Cu2 Pd1 Sc2, film with its surfaces parallel to the (110) planes, thickness: approx. 12 Å, indexing: ordered cell, substitution: Au for outermost Cu by DFT (PBEsol) → average nearest-neighbor distance ⟨d_NN⟩ 2.680 Å, thickness between the outermost atoms 9.577 Å, first-neighbor distance from a substitutional site to the film's host atoms 2.684 Å
monoclinic ordered Ta1.5Nb0.5O5 [Cm], O-site N (site 8 of 8), 5% N-doped by r2SCAN meta-GGA → total magnetic moment per cell 1 Bohr magnetons